formula & space group & case & method & remark & change in fault energy per 1% of sites, estimated for a dilute random solid solution [mJ/m²] \\
\hline
Cu & Fm-3m & Co on Cu's site at the intrinsic stacking fault on (111) & r²SCAN & this method missed its lab check & 6.0 \\